compound & symmetry & theory & formation energy [eV atom⁻¹] \\
\hline
HgTa2S4 & P2/c & r2SCAN+rVV10 & -1.0 \\
Co1 Fe1 Sn4 & I422, tetragonal & r²SCAN & 0.1 \\
YRh3Si7 & R-3c & r²SCAN & -0.7 \\
Ir3 O8 Ru1 & Immm, orthorhombic & r²SCAN & -1.0 \\
Ti2NS2 & P-3m1 & r²SCAN & -1.6 \\
Bi29 In31 O1 & P1, triclinic & r2SCAN+rVV10 & -0.1 \\
Ce1 Hf1 O16 Th6 & F-43m, cubic & r²SCAN & -4.0 \\
Nb11 O40 Re1 Sr8 Tl4 & P4, tetragonal & r²SCAN & -2.9 \\